We ran DFT (r2SCAN) on PtCoTi2 (P4/mmm) and found that its wavelength of the reflectance dip is 480 nm and its reflectance at the dip is 47 %.
We ran DFT (r2SCAN) on AlCr2Si3 (P4mm) and found that its mean Bader effective charge Q_B of Cr is -0.01 e, its mean Bader effective charge Q_B of Al is 1.68 e and its mean Bader effective charge Q_B of Si is -0.56 e.
We ran r²SCAN+rVV10 on CuY3Te2 (C2/m) and found that its mean interband ε″ (800–2500 nm) is 23.
We ran DFT (r2SCAN) on LaZnGa6 (P4/mmm) and found that its lanthanum 5d occupation number per atom is 2.1, its occupied La 5d band centre relative to E_F is -3.01 eV, its lanthanum 4f occupation number per atom is 0.2, its occupied La 4f band centre relative to E_F is -1.38 eV, its zinc 3d occupation number per atom is 9.9 and its occupied Zn 3d band centre relative to E_F is -8.14 eV.